[r²SCAN+rVV10] PdPtTe₄ in #14: lattice parameter along the a axis = 6.647 Å, b-axis lattice constant = 6.636 Å, c = 6.606 Å
[PET-OMat-S+D3(BJ) (machine-learned potential)] ordered CdTe₀.₅Se₀.₅ in #115: atomic volume = 31.6 A^3/atom
[HSEsol] TiSiC₂ in #156, (112̄0)-oriented surface, 8.1 Å thick: IP = 4.79 eV
[LDA] CuZrSiP in #129, neutral native phosphorus interstitial, cell size N_atoms = 32: D(E) averaged from about 0.4 eV below to about 0.4 eV above E_F = 0.310 states/eV per atom
[PBEsol] rock salt indium phosphide, (110)-oriented surface, 9.7 Å thick: surface energy γ = 0.77 J/m^2 [measured: InP (F-43m): surface energy = 0.86 J/m² (single crystal, (110) face, indentation bend fracture)]
[PBEsol] Ba2Cl3F in Pmc21: atomic volume = 25.3 A^3/atom
[LDA] 8H-zinc sulfide, antimony substituting for sulfur (site 4 of 4), 12.5% Sb substitution: calculated ε(lowest unoccupied) − ε(highest occupied) = 0.000 eV
[HSE06@PBE] aluminum tantalate in #13: calculated E_gap = 5.44 eV
[HSE06@PBE] Na₄OBr₂ in #139, (001)-oriented surface, 7.3 Å thick: EA = 1.70 eV
[PET-OMAD-S (machine-learned potential)] Ge3Si7 in Imm2: formation enthalpy = 0.01 eV/atom
[WC] MoNbS₃Se, freestanding sheet: D(E) averaged from about 0.4 eV below to about 0.4 eV above E_F = 0.456 states/eV per atom
[PBE] Ga₅InP₆ in #156, neutral phosphorus-on-gallium antisite defect (site 4 of 5), cell size N_atoms = 36: calculated ε(lowest unoccupied) − ε(highest occupied) = 0.090 eV
[LDA] Al2GeSiO7 in Cm, (010) surface, 3.9 Å film: calculated E_gap = 1.02 eV
[r²SCAN] wurtzite boron phosphide, (101̄0)-oriented surface, 11.1 Å thick: EA = 4.43 eV
[LDA] zinc blende Si₀.₅Ge₀.₅, (110)-oriented surface, 21.5 Å film with H-terminated surfaces (remark: doubtful: it includes the strain energy of another functional's geometry): E_surf with the bulk solid and H₂ molecules as reference states = 0.118 J/m^2
[r²SCAN] ordered Zr₀.₅Ti₀.₅Si in #11, (010)-oriented surface, 5.5 Å thick: calculated E_gap = 0.00 eV
[PBEsol+D3] beta-strontium disilicide, (110)-oriented surface, 4.7 Å thick: D(E) averaged from about 0.2 eV below to about 0.2 eV above E_F = 0.357 states/eV per atom
[PBE] ordered In₀.₂Al₀.₈P₀.₆As₀.₄ in #160: second-order elastic constant C13 = 36.30 GPa, second-order elastic constant C33 = 142.5 GPa, second-order elastic constant C44 = 35.61 GPa, polycrystalline Poisson's ratio ν (Hill average) = 0.261, hardness (Vickers, empirical estimate) = 6.103 GPa, polycrystalline P-wave velocity = 6.096 km/s
[LDA] ordered Mg₀.₅Zn₀.₅F₂ in #65, neutral magnesium vacancy defect, vs. pure elements, 24 atoms/cell: formation energy E_f = 12.37 eV
[PBE] zinc-blende AlAs in F-43m: lattice parameter along the a axis = 5.732 Å [measured: a = 5.662 Å (cubic)]
[LDA] GaTlSSe in #156, freestanding sheet, 1L: formation enthalpy = -0.34 eV/atom
[PBE] NiPdGe₂ in #31 (remark: doubtful: it includes the strain energy of another functional's geometry): formation enthalpy = -0.27 eV/atom
[SevenNet-0 (machine-learned potential)] AlRhTh in #189: Hill shear modulus = 16.91 GPa, VRH Young's modulus = 48.46 GPa, second-order elastic constant C11 = 133.0 GPa, second-order elastic constant C12 = 104.2 GPa, second-order elastic constant C13 = 115.1 GPa, second-order elastic constant C33 = 169.2 GPa
[PET-OMat-S (machine-learned potential)] Au3Bi in Pmmn, (100) surface, 9.3 Å film: surface energy γ = 0.64 J/m^2
[mBJ] ordered Zn₀.₇₅Cd₀.₂₅As₂ in #21, neutral cadmium-on-zinc antisite defect (site 2 of 2), cell size N_atoms = 24: calculated widest band gap in the vicinity of the Fermi level = 1.010 eV, calculated ε(lowest unoccupied) − ε(highest occupied) = 1.010 eV
[r²SCAN+rVV10] PbSn₂S₂Se in #63: atomic volume = 25.7 A^3/atom
[PBE] tantalum arsenide in #187, (112̄0)-oriented surface, 6.8 Å thick: IP = 4.53 eV
[r²SCAN+D3(BJ)] BiSb5Te9 in Cm, sheet, 1 layer: energy of cleavage = 0.32 J/m^2
[PBE] rutile vanadium dioxide in #136: D(E) averaged from about 0.4 eV below to about 0.4 eV above E_F = 0.499 states/eV per atom, DOS spin polarization near E_F = 86.34 %, maximum spin magnetic moment on a single atom = 1.026 μB
[PBEsol] Al₃Lu in #194, (0001)-oriented surface, 6.9 Å thick: surface energy γ = 1.34 J/m^2
[HSE06@PBE] lanthanum yttrium oxide in #156, (112̄0)-oriented surface, 3.8 Å thick: calculated E_gap = 4.33 eV
[r²SCAN+rVV10] Sn₃TiS₄Se₄ in #156, neutral selenium vacancy defect (site 3 of 4), cell size N_atoms = 36: calculated widest band gap in the vicinity of the Fermi level = 0.222 eV, calculated ε(lowest unoccupied) − ε(highest occupied) = 0.222 eV